We ran r2SCAN+rVV10 on Cs2CuI3 [C2/c] and found that its cell volume per atom is 43.1 Å³/atom.
When Y2WO6 [P2/c] is calculated with DFT (r2SCAN), the single-crystal elastic constant C11 is 256 GPa, the single-crystal elastic constant C12 is 104 GPa, the single-crystal elastic constant C13 is 113 GPa, the single-crystal elastic constant C22 is 310 GPa, the single-crystal elastic constant C23 is 115 GPa and the single-crystal elastic constant C33 is 268 GPa.
When Y2TiRh4As3 [P-4m2] is calculated with DFT (r2SCAN), the density of states at the Fermi energy is 0.58 per eV per atom.
We ran DFT (r2SCAN) on ordered Hf0.5Zr0.5Fe [Fm-3m] and found that its orbital-resolved DOS at EF for Hf 5d (eV⁻¹ per Hf atom) is 0.25, its orbital-resolved DOS at EF for Zr 4d (eV⁻¹ per Zr atom) is 0.26 and its orbital-resolved DOS at EF for Fe 3d (eV⁻¹ per Fe atom) is 0.33.